Simulation summary

CdRb$_2$P$_2$S$_6$ (#14) by r2SCAN+rVV10 -> mean Rb Bader volume 28.4 Å3, mean Cd Bader volume 17.2 Å3, mean P Bader volume 10.7 Å3, mean S Bader volume 31.8 Å3